Computed values

crystal, symmetry, method, volume per atom [Å^3/atom]
francium gallium telluride FrGaTe2, P6_3/mmc, r2SCAN+SOC, 35.4